Simulation summary

HSE06, on the structure from r²SCAN+rVV10 predicts that orthorhombic PbHfS3 (space group Pnma, orthorhombic) has a high-frequency dielectric constant (HSE06) of 9.32.

r²SCAN gives BeB2C2 (space group Pbcn) a volume per atom of 8 Å3/atom.

r²SCAN+rVV10 gives monoclinic CaCo2SiO6 (space group C2/m, monoclinic) a bulk modulus of 144 GPa.

r²SCAN predicts that orthorhombic Rb2Au3 (space group Immm, orthorhombic) has a mass density of 8.68 g/cm3, an E_hull (compound itself excluded from the hull) of -23 meV per atom, a cohesive energy of the solid of 2.69 eV per atom and a density of states at the Fermi level of 0.19 per eV per atom.

r²SCAN gives tetragonal LiGaGe2N4 (space group I-4, tetragonal) (temperature: 300) a maximum directional lattice thermal conductivity at 300 K from the Boltzmann transport equation with r2SCAN of 83.35 W m⁻¹ K⁻¹, an isotope-pure κ_ph at T = 300 K, averaged over directions (BTE, r2SCAN) of 83.24 W m⁻¹ K⁻¹, a Γ_4ph/Γ_total of heat-carrying phonons at 300 K (r2SCAN, BTE) of 1.7 %, a MFP below which phonons contribute 50% of κ_lat at 300 K (r²SCAN, BTE) of 249.6 nm, a lattice contribution to the thermal conductivity along a at 300 K (Boltzmann transport, r2SCAN functional) of 68.49 W m⁻¹ K⁻¹ and a phonon thermal conductivity along b at 300 K from r²SCAN Boltzmann transport calculations of 68.49 W m⁻¹ K⁻¹.

r²SCAN predicts that BiMnPtO5 (space group Pbam) (temperature: 300) has a Γ_4ph/Γ_total of heat-carrying phonons at 300 K (r2SCAN, BTE) of 12.0 % and a MFP below which phonons contribute 50% of κ_lat at 300 K (r²SCAN, BTE) of 25.0 nm.

r²SCAN with independent particles and HSE06's gap, at long wavelengths predicts that orthorhombic YNbO3 (space group Pca2_1, orthorhombic) has a zero-frequency birefringence at the independent-particle level of 0.667 and a long-wavelength refractive index (IPA) of 2.55.

r²SCAN gives tetragonal K2Zn2As2Br (space group I4/mmm, tetragonal) a volume per atom of 25 Å3/atom.

r²SCAN+rVV10 gives orthorhombic YBeGe2 (space group Cmcm, orthorhombic) an E_f of -0.5 eV per atom.

r²SCAN predicts that Sc2AsTe (space group R-3m) has a volume per atom of 23 Å3/atom.

a learned potential, on a structure that the potential relaxed and DFT didn't gives triclinic BiPtO3 (space group P1, triclinic) a MLIP-relaxed volume (no DFT relaxation) of 13.29 Å3/atom, a MLFF formation energy E_form of the MLFF-optimised structure without DFT re-optimisation of -0.805 eV per atom and a MLIP energy above competing phases (MLIP-relaxed structure, no DFT relaxation) of 104 meV per atom.

r²SCAN gives AlZr6N8 (space group Fm-3m) a difference in %R between polarizations (λ = 555 nm) of 0 points.

HSE gives tetragonal LiMg2NTe (space group P4/mmm, tetragonal) a calculated energy band gap of 1.8 eV.

GGA-PBEsol gives a (211)-oriented cubic Nb6InSb surface (space group Pm-3, cubic) a surface energy γ of 2.1 J/m^2.

r²SCAN gives Mg3Ta2W3Au4 (space group P4/mmm) an E_f of -0.3 eV per atom.

isotropic Eliashberg theory in r²SCAN gives Nb3As2Te2 (space group R-3m) a superconducting critical temperature T_c from the isotropic Eliashberg equations of 4.7 K.

r²SCAN predicts that tetragonal Ca4Bi2O (space group I4/mmm, tetragonal) has a volume per atom of 26 Å3/atom.

Boltzmann equation in r²SCAN predicts that tetragonal Re2IrGaGe4 (space group P-4n2, tetragonal) (temperature: 300) has an avg. lattice thermal conductivity (LTC) at 300 K with the r2SCAN meta-GGA of 1.98 W m⁻¹ K⁻¹, a smallest principal value of the lattice thermal conductivity tensor at 300 K from the Boltzmann transport equation with r²SCAN of 1.64 W m⁻¹ K⁻¹, a lattice thermal conductivity anisotropy ratio κ_max/κ_min at 300 K (BTE, r2SCAN) of 1.30, an average frequency-normalised phonon broadening at 300 K at the r2SCAN level of 2.1 % and a relative coherence contribution to the lattice thermal conductivity at 300 K (BTE, r2SCAN) of 21.46 %.

r²SCAN gives monoclinic Sr3Ca2Ge2N6 (space group C2/m, monoclinic) a bulk modulus of 91 GPa.

r²SCAN gives a (01-15)-oriented rhombohedral Ca3Sc4O8 surface (space group R-3m, rhombohedral) a surface energy γ of 1.0 J/m^2.

Ziman's formula (on r²SCAN's electron-phonon coupling, with PBEsol's spin-orbit correction) gives C36 TaZn2 a (1/ρ)(dρ/dT) of the phonon-limited resistivity at 300 K in r2SCAN with any SOC correction of 0.359 % per K.

r²SCAN predicts that ReRuB2 (space group P-6m2) has a net spin moment of 0.0 μB per atom.

r²SCAN predicts that cubic ordered Hg0.25Cd0.75 (space group Pm-3m, cubic) has a volume per atom of 22 Å3/atom.

r²SCAN+D4 with independent particles and HSE06's gap gives rhombohedral Ga2Ge2SeS (space group R3m, rhombohedral) a polarization-dependent absorption edge shift of 0.96 eV, a maximum theoretical power conversion efficiency (PCE) of a solar absorber layer 500 nm thick of 23.0 %, an ε_∞ (IPA) of 8.75 and a linear absorption coefficient at a wavelength of 589 nm of 2.99 per μm.

r²SCAN gives Y2Si3O3N4 (space group P-421m) a bulk modulus of 171 GPa.

r²SCAN gives Sc2Zr3N6 (space group C2/m) an E_f of -1.9 eV per atom.

derived from AMSET without the carriers' screening of phonons (r²SCAN's bands fitted to HSE06's, with spin-orbit coupling), and from the phonons' Boltzmann equation (r²SCAN) predicts that orthorhombic In4S3 (space group Pnnm, orthorhombic) (temperature: 300) has an n-type zT_max at 600 K with κ_lat extrapolated from 300 K of 0.53.

HSE06 with spin-orbit coupling where it matters, over all directions predicts that orthorhombic CsSmCdTe3 (space group Cmcm, orthorhombic) (remark: without spin-orbit coupling) has a conduction-band effective mass of 0.55 m0.

r²SCAN+rVV10 gives rhombohedral Bi2SeS2 (space group R3m, rhombohedral) a calculated energy band gap of 0.8 eV.

r²SCAN, for the best-conducting or the mean polarisation predicts that monoclinic Pt2Te13 (space group P2_1/m, monoclinic) (wavelength: 633, thickness: 10) has a lowest plasmon energy ħω_p (highest-conductivity or averaged polarization) of 17.16 eV.

r²SCAN predicts that a (110)-oriented cubic titanium(II) hydride surface has a surface energy γ of 1.6 J/m^2.

r²SCAN predicts that LiCaTiTaO6 (space group P21) has a bulk modulus of 146 GPa.